First-principles data

formula, space group, case, functional, result
trigonal Cu2 In1 O4 Sc1, "P-3m1, No. 164", "neutral oxygen vacancy (site 2 of 2), 32-atom cell", LDA, largest host-atom relaxation distance 0.328 Å
monoclinic Bi4 Ge1 Sn1 Te8, "Cm, No. 8", "nanosheet, 1 layer", PBE+D3(BJ), average nearest-neighbor distance 3.017 Å; vertical distance between the top and bottom atoms 11.39 Å; a-axis lattice constant 4.313 Å; b lattice parameter 7.474 Å
CuSe (copper(II) selenide), -, "(110)-oriented film, about 8 Å thick, with Te for the outermost Se", r²SCAN, density of states within about 0.2 eV of the Fermi energy 1.256 states/eV per atom
Ag1 Cu1, -, "(001)-oriented film, about 9 Å thick, with In for the outermost Ag", PBEsol, density of states within about 0.2 eV of the Fermi energy 0.339 states/eV per atom